Compound, Symmetry, Case, Method, Tensile surface stress averaged over directions [N/m]
Ti2NbC2, "C2/c, No. 15", "(1 3 1)-oriented surface, Ti2NbC2 termination above Ti2NbC2", r²SCAN, 3.4